{"formula": "the fcc Cu(111) / 7.5 H atoms per nm² / fcc Cu(111) junction", "case": "listed from the bottom up, close-packed rows parallel, the two leads aligned", "xc": "RPBE", "remark": "the same calculation in r2SCAN missed its lab check; an idealized interface", "W_sep,min [J m⁻²]": 1.49}
{"formula": "the Σ85 (920)[001] symmetric tilt grain boundary in fcc Al", "xc": "DFT-r2SCAN", "remark": "not checked against measurements", "work of separation [J m⁻²]": 1.62}
{"formula": "bcc Mo Σ57 (774)[1-10] symmetric tilt grain boundary", "xc": "DFT-PBEsol", "remark": "not checked against measurements", "work of separation [J m⁻²]": 4.67}
{"formula": "fcc Ir with a Σ19 (116)[1-10] symmetric tilt grain boundary", "xc": "DFT-PBEsol", "remark": "not checked against measurements; the cut leaves faces that lie above the crystal's plain ones; may depend on the cell's size", "work of separation [J m⁻²]": 5.48}
{"formula": "Σ51 (1 1 10)[1-10] symmetric tilt grain boundary in bcc W", "xc": "DFT-r2SCAN", "remark": "not checked against measurements", "work of separation [J m⁻²]": 6.17}